Computed values

GGA-PBEsol predicts that a free-standing 2D crystal of Ga6Te3Se2S (remark: doubtful: it includes the strain energy of another functional's geometry) has an energy of mixing from Ga2TeSe and Ga2TeS as such sheets of -1.795 meV/atom.